Task: estimate the HSE06-D3(BJ)//r2SCAN+rVV10 with a ωB97M-V cluster correction result for the etch step (*O)2SiF2 + CF4(g) → (*O)SiF3 + *OCF3 (CF4 breaking the Si-O back bond; once the site has reacted with 1 HF) on a-SiO2 with a surface fluorine concentration of 4.1 at./nm² (at the Si that starts bonded to F at 1.56, F at 1.57, O at 1.60 and O at 1.60 Å, whose 1.60 Å bond breaks, 1.45 nm² cell) (remark: not checked against measurements; one patch of a glass that a learned potential made; one site of one small amorphous model; the surface is metastable, as it has a lower form).
Answer: adsorption energy ΔE_ads of the unreacted species (more negative = more strongly bound) -0.19 eV and ΔE (separated reactants → product) -0.22 eV

Task: estimate the r2SCAN meta-GGA result for Al on Si's site next to Cl on C's site in 4H-SiC (P63mc) (4H polytype, charge 0, on the Si site with 4 C at 1.89 to 1.90 Å and the C site with 4 Si at 1.88 to 1.90 Å).
Answer: q_Bader(C) averaged over 3 atoms 2.4 Å from the defect center -2.79 e, q_Bader(Si) averaged over 2 atoms 2.8 Å from the defect center 2.71 e, Bader charge on a single Si atom at 3.2 Å from the defect centre, the lower of 2 distinct values there 1.95 e, Si QTAIM charge (single atom, 3.2 Å from the defect centre, higher-valued of 2 site types there) 2.75 e, q_Bader(C) averaged over 3 atoms 3.3 Å from the defect center -2.73 e and q_Bader(Si) averaged over 3 atoms 3.8 Å from the defect center 2.74 e

Q: What does rev-vdW-DF2 give for Ru(cymene)(tmm) adsorbed on Ru(0001) precovered with 7.5 CO per nm² (1.59 nm² cell, cymene: p-cymene, tmm: trimethylenemethane)?
A: The shortest adsorbate-to-substrate C–Ru bond distance is 2.23 Å, the longest Ru-C bond length in the adsorbate is 2.37 Å, the d_max(C-C) within the adsorbate is 1.54 Å and the C-H bond length of the adsorbed species is 1.15 Å.

Q: What does harmonic transition-state theory on rev-vdW-DF2 give for the reaction Co(tmeda)Cl2* + SiCl3* → Co(tmeda)Cl* + SiCl4* on Co/Si-terminated CoSi2(110) (tmeda: tetramethylethylenediamine) (remark: this method missed its lab check on barriers; only an estimate, as no saddle converged; further bonds break past the saddle)?
A: The log10 of the reverse reaction rate per site in s⁻¹ at unit coverages and 300 °C is 13.1.

Task: estimate the r2SCAN+rVV10 result for an unsupported 13-cation-layer slab model of the (10-10) surface of α-Ga2O3 (corundum, R-3c) (indexed on a 5.0 × 5.0 × 13.4 Å cell, bare) (remark: not checked against measurements).
Answer: mean cation–anion bond length in cation layer 7 (numbered from the surface, average of the two faces) 1.982 Å

Task: estimate the PBE0-D3(BJ)//ωB97X-D3(BJ) result for the vapor-phase conversion of IrF6 to Ir(CH3N(CH3)NH)F5 by protonolysis with (CH3)2NNH2 (byproduct HF) (remark: the same calculation in ωB97M-V missed its lab check on activation energies; strong spin-orbit coupling is left out).
Answer: activation enthalpy at 298 K relative to the separated reactants on the doublet surface 15.0 kJ/mol

Q: What does r2SCAN meta-GGA give for MgF2 (magnesium fluoride) (P4_2/mnm) (rutile-type structure, in shear on (010) along [001], other stresses relaxed)?
A: The minimum Mg–F distance at maximum stress among atoms that are neighbors in the unstrained crystal is 1.89 Å and the maximum Mg–F bond length at peak stress (bonds as defined in the unstrained crystal) is 2.12 Å.

Q: What does LAK on r2SCAN geometries give for a Ga atom (bonded to 4 O; 3.26 Å from the defect) at an O vacancy (charge 0; the missing O was bonded to 1 In and 2 Ga; nearest metals Ga at 1.5 Å, In at 1.6 Å, Ga at 2.6 Å, Ga at 3.3 Å and In at 3.4 Å) in amorphous In-Ga oxide (In:Ga = 1:1) (remark: such values missed their lab check; a learned potential made the glass)?
A: The C_Q (e²qQ/h) of ⁷¹Ga is 16.2 MHz.

Task: estimate the r2SCAN meta-GGA result for Au migration by the interstitial mechanism in VN (P-6m2) (remark: not checked against measurements).
Answer: Em in the (001) plane 1.13 eV, 3D migration barrier 1.40 eV and highest saddle-point energy along the Au diffusion path relative to bulk Au 17.09 eV

Task: estimate the DD-r2SCAN result for the complex formed by a lithium interstitial defect and lutetium at the hafnium position in m-hafnium dioxide (in its lowest form at each charge) (remark: not checked against measurements).
Answer: (0/+1) charge transition level above the VBM 0.74 eV, pressure coefficient of the (+1/0) charge transition level with respect to the valence band edge -4 meV/GPa and pressure dependence of the (+1/0) level depth below EC, d(EC − ET)/dP 11 meV/GPa

Task: estimate the rev-vdW-DF2 result for the reaction Co(tmeda)Cl2(g) + 2 AlH3(N(CH3)3)(g) → Co(s) + 2 AlCl(g) + CH3N(CH3)CHCHN(CH3)CH3(g) + 2 N(CH3)3(g) + 4 H2(g) (tmeda: tetramethylethylenediamine) (remark: this method missed its lab check, putting depositions too far uphill).
Answer: electronic contribution to the reaction energy 2.46 eV, reaction free energy at 200 °C with each gas at 1 bar -1.89 eV, reaction free energy at 300 °C with each gas at 1 bar -2.69 eV and reaction free energy at 400 °C with each gas at 1 bar -3.50 eV

Q: What does r2SCAN-D4/SMD//B3LYP-D4 give for the Si-O bond-breaking step in wet etching of SiO2 (modeled by the SiF3-OSi(OH)3 cluster) by liquid water (4 further explicit waters, in pure water, associative path) (remark: this method missed its lab check)?
A: The free energy of the pre-reaction complex with respect to the isolated reactants at 25 °C is 3.7 kJ/mol, the G_rel of the 1st intermediate (adduct, T = 25 °C, referenced to separated reactants) is -1.6 kJ/mol, the ΔG of TS2 vs. separated reactants (H transfer, 25 °C) is -4.3 kJ/mol, the Gibbs energy ΔG of the 2nd intermediate (addition complex) relative to the infinitely separated reactants at 25 °C is -8.6 kJ/mol, the TS3 free energy referenced to the free reactants (H transfer, 25 °C) is 14.2 kJ/mol and the free energy of adduct intermediate IM3 with respect to the isolated reactants at 25 °C is 11.9 kJ/mol.